Simulation summary

Within r2SCAN molecular dynamics, the recoil ejection of O from the surface of surface-chlorinated monoclinic HfO2(-111), Cl coverage 2.3 terminal + 6.9 bridging per nm² (kick along the outward normal to the O atom, which has 4 O-Hf bonds to the surface and lies 3.14 Å below the highest atom, 1.31 nm² cell at 0 K) (remark: not checked against measurements) is found to have an outward kinetic energy of the emitted oxygen atom far from the surface, estimated for a recoil of 13.65 eV of 1.80 eV. Within PBEsol, the band of the Si-H stretch of SiH bonded to three Si (2 modes per cell) beside the reacting site before the step Ga(CH3)3(g) → Ga(CH3)2* + CH3* (at two bonded surface atoms (bare Si and bare Si)) on Si(110) with adsorbed H covering the rest of the surface (1.3 nm² cell) is found to have an intensity-weighted centroid of the harmonic frequencies of 2089 cm⁻¹.